DFT results

Within r2SCAN meta-GGA, ZnO (P63mc) with B on 1.39% of the Zn sites (5.9×10²⁰ cm⁻³) (periodic array of neutral dopants, at the undoped r2SCAN lattice, no spin-orbit coupling) (remark: not checked against measurements) is found to have a Fermi level above the conduction band edge of 0.861 eV.